DFT results

Calculations on Ti$_3$Ga in I4/mmm ((001) plane strained biaxially by +3%, remaining dimensions unchanged) with WC yield an electronic density of states near the Fermi level (within about 0.2 eV) of 1.030 states/eV per atom and a Fermi-surface average of v$_F$ of 2.274 10⁵ m/s.
With optB88-vdW, we obtain for VSn$_3$S$_7$Se in P3m1 a magnetization M of 0.08 μB/atom.
Calculations on CdPbHg$_6$Se$_8$ in Pm with PET-OMat-S (machine-learned potential) yield a V/N of 31.9 A^3/atom.
With PBEsol, we obtain for Ni$_2$Pd$_4$Cu$_3$Al$_3$ in P3m1 (at the lattice parameters of Ni$_2$Pd$_4$Cu$_3$Sn$_3$) an electronic density of states near the Fermi level (within about 0.4 eV) of 0.606 states/eV per atom.